Ba2Mg2Ga [P-1] by r2SCAN -> DOS within ~0.4 eV of EF 0.626 states/eV per atom
α-Pt2Si by r2SCAN+SOC -> DOS within ~0.4 eV of EF 0.271 states/eV per atom
CaScSb [P4/nmm], neutral Xe interstitial, 24-atom cell by WC -> DOS within ~0.4 eV of EF 0.957 states/eV per atom
Y5Ge3 [P63/mcm], Sn_Ge, 1 out of 12 by LDA -> DOS within ~0.4 eV of EF 0.658 states/eV per atom
ordered W0.75Mo0.25N [Pmn21], neutral Va_Mo, 32-atom supercell by vdW-DF2 -> DOS within ~0.4 eV of EF 0.462 states/eV per atom
TaNb2MoGe8 [Pm] by SG4 -> DOS within ~0.4 eV of EF 0.467 states/eV per atom
Zr4GaSi [I422], Al_Ga, 1 out of 4 by r2SCAN -> DOS within ~0.4 eV of EF 0.783 states/eV per atom
CaPd2Au4 [I4/mmm], Zn substituting for Pd, 1 in 8 by vdW-DF2 -> DOS within ~0.4 eV of EF 0.291 states/eV per atom
HfZrCGe [P-6m2], Nb_Zr, 1 out of 8 by PBEsol -> DOS within ~0.4 eV of EF 0.359 states/eV per atom
Mg6Pt5Au [P2/m] by rVV10 -> DOS within ~0.4 eV of EF 0.243 states/eV per atom
Nb2Mo2S3Se5 [P3m1], Te_Se (site 2 of 5), 1 out of 15 by GFN1-xTB (tight binding) -> DOS within ~0.4 eV of EF 0.551 states/eV per atom
Ba4Au3 [P-1] by r2SCAN -> DOS within ~0.4 eV of EF 0.705 states/eV per atom
Sr2MoO4 [Fmmm] by r2SCAN -> DOS within ~0.4 eV of EF 0.353 states/eV per atom
YB4 [P4/mbm], Te substituting for B (site 2 of 3), 1 in 32 by PBEsol -> DOS within ~0.4 eV of EF 0.141 states/eV per atom
FeAl6 [Cmcm] by TM -> DOS within ~0.4 eV of EF 0.334 states/eV per atom
Ta2WMoS8 [P3m1], Cl_S (site 6 of 8), 1 out of 32 by optB86b-vdW (remark: doubtful: the cells may differ in a second way, such as a distortion that only some of them made, so their differences needn't come from the stated change) -> DOS within ~0.4 eV of EF 0.374 states/eV per atom
ScRu2Ge2 [I4/mmm], Ga_Ge, x_Ga = 10% by OFR2 -> DOS within ~0.4 eV of EF 0.566 states/eV per atom
RhPt5In2 [Pbam], neutral Rh_In, 32-atom supercell by PBEsol -> DOS within ~0.4 eV of EF 0.883 states/eV per atom
Hf4Zr10Ta2ON15 [P1] by r2SCAN+SOC -> DOS within ~0.4 eV of EF 0.275 states/eV per atom
YCu2O4 [C2/c], Cl_O, 1 out of 16 by r2SCAN -> DOS within ~0.4 eV of EF 0.189 states/eV per atom, near-EF spin polarization 85.48 %, net μ_spin per cell 5 μ_B, largest local magnetic moment (spin contribution) 0.564 μ_B
Ni3AgAl2 [P4/mmm] by LDA -> DOS within ~0.4 eV of EF 0.456 states/eV per atom
Sc5RuAu4 [P4/mmm] by HSE12 -> DOS within ~0.4 eV of EF 0.429 states/eV per atom
Ni2CuAl3 [P4/mmm], Mn_Cu, 1 out of 4 by r2SCAN -> DOS within ~0.4 eV of EF 0.359 states/eV per atom, near-EF spin polarization -15.61 %, largest local magnetic moment (spin contribution) 2.902 μ_B
Ni2B [Fm-3m], neutral Ni-on-B antisite, 24-atom cell by HSE06 -> DOS within ~0.4 eV of EF 0.332 states/eV per atom